Computed values

SrCaSn2O6 (space group P4/mmm) was studied in LDA, where its mean electron mass equals 0.19 electron masses.
Within r²SCAN, WMoO₆ (space group Amm2) (+3% strain applied along the [010] axis) (remark: doubtful) is found to have a mean electron mass of 0.53 electron masses.
Within GGA-PBEsol, LaB₃O₆ (space group C2) is found to have a mean electron mass of 1.64 electron masses.
Within GGA-PBEsol, Ge₂TiSnO₆ (space group R3m) is found to have a mean electron mass of 1.25 electron masses.
Within r²SCAN, K₃Ta₂NbO₉ (space group P4/mmm) (shear strain of +4.5% between the [100] and [001] directions) is found to have a mean electron mass of 0.44 electron masses.
Within vdW-DF, MgCd2Se3 (space group P21) is found to have a mean electron mass of 0.13 electron masses.
Within rev-vdW-DF2, InB₂N₃ (space group P6₃/mcm) is found to have a mean electron mass of 0.87 electron masses.
Cd2MnSeTe2 (space group Imm2) (-2% biaxial strain in the (001) plane) was studied in GGA-PBEsol (remark: doubtful: the gap is so narrow that the bands may be inverted), where its mean electron mass equals 0.04 electron masses.